{"formula": "molybdenum tungsten selenide (MoWSe4)", "sg": "P-3m1", "case": "uniaxial strain ∥ [11-20]: +2.4%, transverse dimensions constant", "xc": "GFN1-xTB (tight binding)", "average electron effective mass [m_0]": 0.98}
{"formula": "AlPO4", "sg": "I-4", "case": "-1.2% uniaxial deformation along [110]", "xc": "GLLB-SC", "average electron effective mass [m_0]": 0.60}